Formula & Space group & Case & Functional & Remark & Result \\
\hline
fcc Cu Σ11 (332)[11̄0] symmetric tilt grain boundary containing Mg solute & - & substituting for Cu 0.7 Å from the boundary plane, one solute atom per 1.20 nm² & r2SCAN & this method missed its lab check & solute segregation energy, referenced to a substitutional site in bulk Cu (negative values favour segregation) -0.17 eV \\
AlCl₃I(ads) → AlCl₂I(ads) + Cl(ads) on Al/Cu-terminated η2-CuAl(001) in the b < c < a axis setting & - & - & optB88-vdW//rev-vdW-DF2 & the same calculation in rev-vdW-DF2 missed its lab check; the top lies below the separated reactants or products & activation energy (Ea) relative to the adsorbed reactant state -0.01 eV \\
otherwise bare Si(001)-(2×1) strained +3.0% in plane & - & reaction SiH3* → SiH2* + H* (decomposition of an adsorbed fragment; the group's H moves to a surface Si atom that is two bonds from its site) at the two atoms of one dimer (Si-SiH3 and Si-H), 2.51 nm² cell & r2SCAN+rVV10 & not checked against measurements; a bare dimer is flat rather than buckled in some state; its electronic state is in doubt; on this stretched face a flat dimer may be lower & net energy change on reaction, ΔE 0.38 eV \\
amorphous Al2O3 on amorphous InGaZnO4 & - & Ga atom (bonded to 4 O at 1.89 to 2.01 Å and 1 S at 2.24 Å; bonded to the added S; 0.7 Å into the amorphous InGaZnO4 from the interface) at an O vacancy with added S (charge 0; 2.6 Å into the amorphous InGaZnO4 from the interface) in a stack & HSE06 & one small model of the interface & net charge on Ga from ground-state IAO population analysis 0.96 e \\
the reaction RhCl3* → RhCl2* + Cl* on Rh(111) precovered with 9.9 O per nm² & - & 1.01 nm² cell & optB88-vdW//rev-vdW-DF2 & the same calculation in rev-vdW-DF2 missed its lab check on clean surfaces' barriers; the layer rearranges into a higher form than its reference, and a lower one may exist; the search may have missed a lower arrangement of the layer & activation energy (Ea) relative to the adsorbed reactant state 0.68 eV; ETS − E(separately adsorbed products) 0.31 eV; apparent activation energy relative to the gas-phase reactant -1.80 eV \\
β-Ga₂O₃ & C2/m, monoclinic & defect pair of a Ca-on-Ga substitution and a missing O atom, on the Ga site with 6 O neighbours at a mean 2.00 Å and the O site with 3 Ga neighbours at a mean 1.87 Å, net spin 1 μB at charge 0 and 0 μB at charge -1, in a metastable form at charge 0 & DD-r2SCAN & one charge is never the lowest (negative U) & total mass-weighted distortion ΔQ (0/-1) 3.82 amu^½ Å; largest atomic displacement between the 0 and -1 charge states 0.29 Å \\
Ia-3 In₂O₃ with 9.5×10²⁰ S atoms/cm³ occupying 2.08% of the O positions & - & periodic array of neutral dopants, at the undoped r2SCAN lattice, no spin-orbit coupling & LAK on r2SCAN geometries & the same calculation in HSE06 missed its lab check; other states lie between the host-like edges & theoretical energy gap change due to doping, between the band edges of host character 0.111 eV \\
OH/NiAl(100) adlayer system with Al termination & - & 1.0 nm² cell & optB88-vdW//rev-vdW-DF2 & not checked against measurements; the surface itself rearranges; at best metastable in rev-vdW-DF2 & E_form per adsorbate (mean, 18.1 nm⁻², reference states H₂O(g), H₂(g)) -1.36 eV \\
SiO₂ film on Si₃N₄ & - & Si atom (bonded to 1 O at 1.62 Å and 3 N at 1.72 to 1.79 Å; bonded to the added O; 3.1 Å into the amorphous Si3N4 from the interface) at interstitial O (charge 0; 2.4 Å into the amorphous Si3N4 from the interface) in a stack & HSE06 ΔSCF & atoms' shifts narrowly missed their lab check; one small model of the interface; atoms move off their sites; the frozen core made Si's shifts 12% too large in test molecules & Si 2p binding energy shift relative to the average inside the defect-free amorphous Si₃N₄ 0.60 eV \\
the reaction CH3CH2I* → CH2CH2I* + H* on Ru(0001) precovered with 1.9 (Cp) per nm² & - & 1.59 nm² cell & r2SCAN+rVV10//rev-vdW-DF2 & the same calculation in rev-vdW-DF2 missed its lab check on clean surfaces' barriers; the saddle is mainly another motion than the bond's breaking; a reactant or product has no intact minimum; further bonds break past the saddle & activation energy (Ea) relative to the adsorbed reactant state 0.16 eV \\
α-GaN & - & defect pair of a Ca-on-Ga substitution and a Mn-on-Ga substitution, charge -1, spin 2, about Cs symmetry, nucleus: Mn with 4 N at 1.87 to 2.04 Å, part of the defect and with the most spin & DD-PBE0 on HSE06 geometries & not checked against measurements & nuclear quadrupole coupling constant of ⁵⁵Mn 44.2 MHz \\
wurtzite AlN & - & defect pair of a Ge-on-Al substitution and a Sc-on-Al substitution, charge 0, spin 1/2, about C1 symmetry, nucleus: N with 3 Al at 1.88 to 1.91 Å and 1 Ge at 1.93 Å, 1.93 Å from the atom with the most spin & PBEsol on HSE06 geometries & this charge is never the stable one & isotropic ¹⁴N hfcc 47.4 MHz; nitrogen-14 anisotropic hyperfine parameter (A∥ − a)/2 3.28 MHz; ¹⁴N nuclear quadrupole coupling constant 1.67 MHz; integrated spin magnetization in the atom's Voronoi volume 0.086 electrons \\
Na₂Si₂O₅ in the amorphous state & - & one triplet O2 molecule & PBE0-D3(BJ) on r2SCAN+rVV10 geometries & not checked against measurements; a learned potential made the glass; the search can miss sites where the gas takes an electron or reacts; in some cells a lower path may be missing, or one of the path's saddles is unconfirmed, so the barrier may be too low & gas permeation barrier, taken as the maximum insertion energy along the easiest path through the glass with respect to the free gas (median of 5 supercells) 1.57 eV; median diffusion barrier over 5 cells (highest point on the lowest-barrier path through the glass, relative to the lowest-energy site) 1.42 eV \\
ordered Mg₀.₅Zn₀.₅Se & P4̄m2, tetragonal & Ni in an interstitial position, an ordered alloy, in the growth that favours it most, with chemical potentials relative to the elements of 0 eV for Ni & r2SCAN+rVV10 with HSE06 band edges & a lower state may be missing; not checked against measurements & defect formation energy at the valence band maximum (q = +2) -0.37 eV; defect formation energy at the valence band maximum (q = +1) 0.21 eV; defect formation energy at the valence band maximum (q = 0) 1.93 eV; formation energy ΔEf with the Fermi level at the center of the bandgap 1.69 eV \\
h-BN & P6₃/mmc, hexagonal & defect pair of a C-on-N substitution and an O-on-N substitution, at the measured lattice, charge 0, atom: C with 3 B at 1.43 to 1.48 Å, part of the defect & r2SCAN ΔSCF & such values missed their lab check & C 1s BE shift referenced to the carbon-on-nitrogen defect with charge -1 1.36 eV; initial-state term of ΔEB(C 1s) (reference: C on the N site, defect charge -1) 1.30 eV; final-state relaxation contribution to the C 1s BE shift (reference: C on the N sublattice at charge -1) 0.06 eV \\
a-InGaO (In:Ga = 1:5) & - & Ga atom (bonded to 4 O; 2.83 Å from the defect) at interstitial H (charge +1; as a hydroxyl; nearest metals Ga at 2.4 Å, Ga at 2.5 Å, Ga at 2.6 Å, Ga at 2.8 Å and Ga at 3.1 Å) & r2SCAN & such values missed their lab check; a learned potential made the glass; includes a lasting rearrangement of the glass & ⁷¹Ga QCC (C_Q) 16.9 MHz; electric field gradient asymmetry parameter 0.47 \\